Calculated properties

Task: estimate the HSE06 + SOC result for the Zn0.9375Hg0.0625Te/CdSe heterojunction, coherently strained to (110)-oriented GaSb.
Answer: E_c(CdSe) - E_c(Zn0.9375Hg0.0625Te) -1.198 eV, E_v(Zn0.9375Hg0.0625Te) - E_v(CdSe) 0.813 eV, theoretical band gap of Zn0.9375Hg0.0625Te 1.774 eV and theoretical band gap of CdSe 1.389 eV

Q: What does HSE06 + SOC give for the AlSb/In0.5Al0.5As0.5Sb0.5 heterojunction, coherently strained to (001)-oriented AlSb?
A: The E_c(In0.5Al0.5As0.5Sb0.5) - E_c(AlSb) is -0.612 eV, the E_v(AlSb) - E_v(In0.5Al0.5As0.5Sb0.5) is 0.022 eV, the theoretical band gap of AlSb is 1.543 eV and the theoretical band gap of In0.5Al0.5As0.5Sb0.5 is 0.953 eV.

Task: estimate the HSE06 + SOC result for the InP/InP0.3125As0.6875 heterojunction, coherently strained to (110)-oriented InP.
Answer: E_c(InP0.3125As0.6875) - E_c(InP) -0.254 eV, E_v(InP) - E_v(InP0.3125As0.6875) -0.471 eV, theoretical band gap of InP 1.384 eV and theoretical band gap of InP0.3125As0.6875 0.660 eV

Task: estimate the HSE06 + SOC result for AlP0.125Sb0.875/In0.875Al0.125As0.9375P0.0625 on InAs(001).
Answer: E_c(In0.875Al0.125As0.9375P0.0625) - E_c(AlP0.125Sb0.875) -1.084 eV, E_v(AlP0.125Sb0.875) - E_v(In0.875Al0.125As0.9375P0.0625) 0.190 eV, theoretical band gap of AlP0.125Sb0.875 1.419 eV and theoretical band gap of In0.875Al0.125As0.9375P0.0625 0.525 eV

Q: What does HSE06 + SOC give for GaSb/AlAs0.125Sb0.875 on InAs(110)?
A: The E_c(AlAs0.125Sb0.875) - E_c(GaSb) is 0.338 eV, the E_v(GaSb) - E_v(AlAs0.125Sb0.875) is 0.531 eV, the theoretical band gap of GaSb is 0.619 eV and the theoretical band gap of AlAs0.125Sb0.875 is 1.487 eV.

Q: What does HSE06 + SOC give for the Ge/MgSe0.125S0.875 heterojunction, coherently strained to (110)-oriented Ge (remark: this method failed a lab check: barrier for electrons)?
A: The E_c(MgSe0.125S0.875) - E_c(Ge) is 0.473 eV.

Task: estimate the a dielectric-dependent hybrid + SOC result for BaTiO3/BaSnO3 on Sr0.5Pb0.5Zr0.5Hf0.5O3(001) (remark: this method failed a lab check: barrier for electrons).
Answer: E_c(BaSnO3) - E_c(BaTiO3) -0.744 eV

Task: estimate the HSE06 + SOC result for the AlP0.625As0.375/AlAs heterojunction, coherently strained to (001)-oriented GaAs.
Answer: E_c(AlAs) - E_c(AlP0.625As0.375) 0.279 eV, E_v(AlP0.625As0.375) - E_v(AlAs) -0.203 eV, theoretical band gap of AlP0.625As0.375 1.895 eV and theoretical band gap of AlAs 1.971 eV